First-principles data

We ran rev-vdW-DF2 on the reaction Rh(EtCp)(cod)* + O* → Rh(EtCp)* + cyclo[CH(O)CH2CH2CHCHCH2CH2CH]* on Rh(211) (cod: 1,5-cyclooctadiene) (remark: this method puts whole depositions too far uphill; an adsorbate's ring lies on the surface, and has nearly left its metal) and found that its reaction energy relative to isolated adsorbed species, without coadsorbate interactions is -0.86 eV.
When the reaction CH3CH(CH3)NCHCH* → CH3CH(CH2)NCHCH* + H* on Ni/Si-terminated NiSi(010) (axes b < a < c) is calculated with r2SCAN+rVV10//rev-vdW-DF2 (remark: not checked against measurements), the reaction energy relative to isolated adsorbed species, without coadsorbate interactions is -0.74 eV.